| formula | space group | case | method | result |
|---|---|---|---|---|
| CoAl | P3m1 | (11-20) surface, 4.0 Å film | DFT (r2SCAN) | work function φ 4.3 eV |
| monoclinic NbVSb4 | Cm, #8 | substitutional Ta impurity at the Nb site (Ta_{Nb}), substitution level 1/6 | hybrid DFT (HSE06) | ΔE_sub 0.4 eV |